Formula & System & Theory & Remark & Result \\
\hline
bare TiN(100) & reaction C5H13O2Si* + H2O → C5H14O3Si + H* at a full inhibitor layer of trimethoxy(propyl)silane (bound by Si(nPr)(OMe)3 → SiC5H13O2* + CH3O*; 1.7 per nm²), 1.78 nm² cell, gas at 10 Pa & transition-state theory on r2SCAN+rVV10 & this method missed its lab check on layers' densities and losses; other bonds change too & Arrhenius activation energy of the reaction from the adsorbed state at 250 °C 1.58 eV; log₁₀ of the Arrhenius prefactor for the surface reaction starting from the adsorbed state, in s⁻¹, at 250 °C 13.1; decadic logarithm of the rate coefficient in s⁻¹ for reaction out of the adsorbed state at 250 °C -2.2; log10 of the fraction of impinging molecules that react at 250 °C -13.1 \\
aminated monoclinic HfO2(001), with 3.8 bridging NH2 and 3.8 bridging OH per nm² & reaction N-H* + MoO2Cl2 → N-MoO2Cl* + HCl, 1.06 nm² cell, gas at 10 Pa & transition-state theory on optB88-vdW//r2SCAN+rVV10 & r2SCAN+rVV10 missed its lab check on sticking probabilities; a higher saddle may lie on the way; the slab has a lower form & Arrhenius activation energy of the reaction from the adsorbed state at 250 °C 0.99 eV; decadic logarithm of the rate coefficient in s⁻¹ for reaction out of the adsorbed state at 250 °C 3.0; log10 of the back-reaction rate constant in s⁻¹ at 250 °C 8.6; log10 of the fraction of impinging molecules that react at 250 °C -0.2 \\
model SiOCH: methylated a-SiO$_{2}$, 2.8 Si-CH$_{3}$ nm⁻², 1.4 OH nm⁻² & dicarbonyl(cyclopentadienyl)cobalt adsorbed on a full inhibitor layer of acetic acid (bound by AcOH + OH* → C2H3O2* + H2O; 0.7 per nm²), supercell area 1.45 nm², p$_{gas}$ = 10 Pa & transition-state theory on ωB97M-V//r2SCAN+rVV10 & not checked against measurements; one patch of a glass that a learned potential made; the slab may have a lower form; with estimated vibrations & log10 θ$_{eq}$ of the intact molecule at 250 °C, neglecting reactions -6.1 \\
bare Ru(0001) & reaction Ru(acac)3 → C15H20O6Ru* + H* (by C-H scission; Ru(acac)3 = tris(acetylacetonato)ruthenium) at a full inhibitor layer of acetic acid (bound by AcOH → C2H3O2* + ½ H2; 7.6 per nm²), less one molecule per cell,, 1.57 nm² cell & rev-vdW-DF2//r2SCAN+rVV10 & not checked against measurements & transition-state level, with the zero of energy at the separated reactants 0.58 eV; activation energy E$_{a}$ referenced to the adsorbed state 1.51 eV; TS energy on the inhibited surface relative to that on the uninhibited surface, each at its best site 3.47 eV; E(adsorbed products) − E(separated reactants) 0.16 eV \\
clean W(110) & reaction Hf(NMe2)4 → C8H23HfN4* + H* (by C-H scission; Hf(NMe2)4 = tetrakis(dimethylamido)hafnium) at a full inhibitor layer of pentanenitrile (bound by BuCN → C5H8N* + ½ H2; 2.7 per nm²), supercell area of 1.48 nm² & r2SCAN+rVV10 & - & TS bond length of the reacting C–H pair 1.79 Å; TS bond length of the reacting H–W pair 2.00 Å; TS bond length of the reacting C–W pair 3.26 Å \\
clean Mo(110) & triisobutylaluminium adsorbed on a full inhibitor layer of butanethiol (bound by BuSH → C4H9S* + ½ H2; 5.9 per nm²), less one molecule per cell,, supercell area of 1.54 nm² & transition-state theory on optB88-vdW//r2SCAN+rVV10 & not checked against measurements; with estimated vibrations & base-10 logarithm of the rate constant for desorption of the intact molecule in s⁻¹ at 150 °C 9.0; base-10 logarithm of the rate constant for desorption of the intact molecule in s⁻¹ at 250 °C 11.0; base-10 logarithm of the rate constant for desorption of the intact molecule in s⁻¹ at 350 °C 12.4 \\
clean Cu(100) & reaction Ru(EtCp)2 → C14H17Ru* + H* (by C-H scission; Ru(EtCp)2 = bis(ethylcyclopentadienyl)ruthenium) at a full inhibitor layer of butanethiol (bound by BuSH → C4H9S* + ½ H2; 5.9 per nm²), less one molecule per cell,, supercell area of 1.01 nm² & r2SCAN+rVV10 & the reference layer relaxed to a lower form & TS bond length of the reacting C–H pair 1.87 Å; TS bond length of the reacting H–Cu pair 1.46 Å; TS bond length of the reacting C–Cu pair 2.07 Å \\
NH$_{2}$/NH-terminated amorphous Si$_{3}$N$_{4}$ (4.3 NH$_{2}$/nm², 4.3 NH/nm²) & reaction N-H* + Ru(EtCp)2 → N-Ru(EtCp)* + EtCpH (Ru(EtCp)2 = bis(ethylcyclopentadienyl)ruthenium) at a full inhibitor layer of (3-aminopropyl)triethoxysilane (bound by APTES → SiC9H22NO3* + H*; 1.7 per nm²), less one molecule per cell,, supercell area of 1.16 nm² & r2SCAN+rVV10 & not checked against measurements; an unconfirmed saddle; its edge-sharing tetrahedra may be unusually reactive; one patch of a glass that a learned potential made; the slab has a lower form & transition-state level, with the zero of energy at the separated reactants 1.41 eV; activation energy E$_{a}$ referenced to the adsorbed state 2.61 eV; TS energy on the inhibited surface relative to that on the uninhibited surface, each at its best site -0.21 eV \\
H-covered Si$_{0.5}$Ge$_{0.5}$(100)-(2×1) in which both atoms of every dimer carry one H each & reaction Ge-H* + Hf(NEtMe)4 → Ge-Hf(NEtMe)3* + HNEtMe (Hf(NEtMe)4 = tetrakis(ethylmethylamido)hafnium), supercell area of 1.22 nm² & r2SCAN+rVV10 & not checked against measurements; one random arrangement of the alloy & E(adsorbed products) − E(separated reactants) -1.04 eV; overall energy change of reaction from isolated reactants to isolated products -0.42 eV; desorption energy of the gaseous by-product 0.62 eV \\